orthorhombic FeTe (iron telluride) (space group Cmme), (001) surface plane, outermost layer Te, subsurface 2 Fe, from the bulk band edges | DFT-HSE06 | conduction band minimum below the vacuum level 4.05 eV
monoclinic KAu(SO4)2 (space group C2/c), (010) surface plane, outermost layer 2 O, subsurface 2 O and 2 O, from the bulk band edges | DFT-HSE06 | conduction band minimum below the vacuum level 5.71 eV
BeGeN2 (space group I-42d), (101) surface, ending in half a plane of N over Be, from the bulk band edges | DFT-r2SCAN | conduction band minimum below the vacuum level 3.17 eV
tetragonal ordered MgSn0.5Si0.5As2 (space group I-4), (001) surface plane, outermost layer half a plane of As, subsurface MgSn, from the bulk band edges | r²SCAN+rVV10 | conduction band minimum below the vacuum level 3.86 eV
monoclinic C12H10O2PbS2 (space group P2_1/c), (102) surface plane, outermost layer H, subsurface 2 H, from the bulk band edges | r²SCAN+rVV10 | conduction band minimum below the vacuum level 3.67 eV
monoclinic SnSe5 (space group C2/m), (001) surface plane, outermost layer Se, subsurface Se and Se, from the bulk band edges | r²SCAN+rVV10 | conduction band minimum below the vacuum level 5.15 eV
C16H12MnN2O4 (space group P-1), (010) surface, ending in half a plane of H over half a plane of H and C, from the bulk band edges | r²SCAN+rVV10 | conduction band minimum below the vacuum level 2.84 eV
tetragonal Cs2CuF6 (space group I4/mmm), (101) surface plane, outermost layer Cs, subsurface 3 F, from the bulk band edges | DFT-HSE06 | conduction band minimum below the vacuum level 6.66 eV
triclinic W2O2(PO4)(P2O7) (space group P-1), (001) surface plane, outermost layer O, subsurface O and WO2, from the bulk band edges | DFT-HSE06 | conduction band minimum below the vacuum level 6.68 eV
orthorhombic Ba4MgSi2N6 (space group Fddd), (001) surface plane, outermost layer Ba, subsurface Ba and 2 N, from the bulk band edges | DFT-r2SCAN (remark: The ionisation energy lies outside the usual range, so it may be wrong) | conduction band minimum below the vacuum level -0.60 eV
orthorhombic ordered Hg0.5Cd0.5S (space group Pna2_1), (110) surface plane, outermost layer CdS, subsurface HgS, from the bulk band edges | r²SCAN+rVV10 | conduction band minimum below the vacuum level 5.24 eV
ilmenite-type MgSnO3 (space group R-3), (0001) surface, ending in Mg over 3 O, from the bulk band edges | DFT-HSE06 | conduction band minimum below the vacuum level 2.44 eV
orthorhombic RbB5O6(OH)4·2H2O (space group Aea2), (100) surface plane, outermost layer H, subsurface O, O (out of O2H), OH (out of O2H), B, B and O, from the bulk band edges | DFT-HSE06 | conduction band minimum below the vacuum level 1.05 eV
triclinic Rb2Ni(H2P2O7)2·2H2O (space group P-1), (010) surface plane, outermost layer half a plane of O, subsurface H and O, from the bulk band edges | DFT-HSE06 | conduction band minimum below the vacuum level 2.15 eV
TiWO4 (space group P2/m), (100) surface, ending in 2 O over O and TiW2, from the bulk band edges | r²SCAN+U | conduction band minimum below the vacuum level 4.88 eV
triclinic C24H28Nd2O26 (space group P-1), (110) surface plane, outermost layer O (out of 4 O), subsurface 3 H (out of CH4O), CHO (out of CH4O), 3 O (out of 4 O) and H, from the bulk band edges | r²SCAN+rVV10 (remark: 4f levels left out) | conduction band minimum below the vacuum level 3.12 eV
alpha-potassium bifluoride, (100) surface plane, outermost layer F, subsurface KH, from the bulk band edges | DFT-r2SCAN | conduction band minimum below the vacuum level 0.71 eV
β-tin tungstate, (110) surface plane, outermost layer SnO, subsurface O, from the bulk band edges | DFT-HSE06 | conduction band minimum below the vacuum level 2.38 eV
orthorhombic Cd2BeO3 (space group Cmc2_1), (110) surface plane, outermost layer CdBeO, subsurface O, from the bulk band edges | DFT-r2SCAN | conduction band minimum below the vacuum level 4.63 eV
monoclinic Zn2Fe(PO4)2·4H2O (space group P2_1/c), (001) surface plane, outermost layer O (out of PO), subsurface O, H, P (out of PO) and H, from the bulk band edges | r²SCAN+U | conduction band minimum below the vacuum level 3.44 eV
NdP5 (space group P21/m), (010) surface, ending in half a plane of NdP over P, from the bulk band edges | DFT-r2SCAN (remark: 4f levels left out) | conduction band minimum below the vacuum level 4.33 eV
LuYO3 (space group C2), (11-1) surface, ending in O over LuO, O and 2 Y, from the bulk band edges | DFT-HSE06 | conduction band minimum below the vacuum level 0.26 eV
tetragonal BaLa2PdO5 (space group P4/mbm), (101) surface plane, outermost layer La, subsurface 2 O, from the bulk band edges | DFT-HSE06 | conduction band minimum below the vacuum level 0.35 eV
orthorhombic Na2CrO4 (sodium chromate) (space group Cmcm), (001) surface plane, outermost layer half a plane of Na, subsurface O, from the bulk band edges | DFT-HSE06 | conduction band minimum below the vacuum level 2.88 eV